Calculated properties

| crystal | symmetry | method | result |
|---|---|---|---|
| Ca3PBr3 | Pm-3m, cubic | DFT (r2SCAN) | net spin moment 0.00 Bohr magnetons per atom |
| Pt overlayer on Ir/Au(111) (+1.7% applied strain, 70 °C, 100 Pa) | - | RPBE | minimum site-exchange energy with the second layer 0.11 eV; ΔE‡(O + H) 1.03 eV; activation energy for OH + H 0.70 eV |
| BiSbBr6 | P312, trigonal | DD-r2SCANH with spin-orbit coupling | smallest vertical gap relative to the band gap Eg, both from DD-r2SCANH 0.00 eV |
| YBi(PO4)2 | I-4m2, tetragonal | DFT (r2SCAN) | E_f -2.67 eV/atom |
| Si: the Si(001) surface with 2 B and 4 H added, structure a734d2 | - | DFT (r2SCAN) | E − E_initial -1.13 eV |
| Pb2BI7 | P1 | r2SCAN+rVV10 | E_f -0.43 eV/atom |
| F/Ge1Si4/CN under 2% tensile strain at a hole density of 2×10¹³ cm⁻² | - | Quantum ESPRESSO (PBE, charged gate) | ΔEg (Stark) 148 meV; capacitance equivalent thickness 1.75 nm |
| MoAl6 | Cmcm, orthorhombic | DFT (r2SCAN) | density ρ 3.68 g/cm^3; energy above the convex hull of competing phases 120 meV/atom; atomization energy per atom 3.99 eV/atom; total density of states (TDOS) at EF 0.37 per eV per atom |